r2SCAN+rVV10 gives Cu_Ge in GeSb2Te4 (space group R3m) (1 in 4) a lattice parameter a of 4.207 angstrom, a c lattice constant of 42.48 angstrom, an average nearest-neighbor distance at the 3-coordinate dopant site of 2.524 angstrom and a change in average atomic volume of -1.694 %.